DFT (r2SCAN) predicts that Dy2O2(SO4) (C2/c) (at 600 K) has a phonon thermal conductivity in the a direction inside one 100 nm grain of 1.3 W/(m K), a lattice thermal conductivity κL of an individual 100 nm crystallite along the b axis of 2.6 W/(m K) and a c-axis lattice thermal conductivity of a single 100 nm grain of 2.4 W/(m K).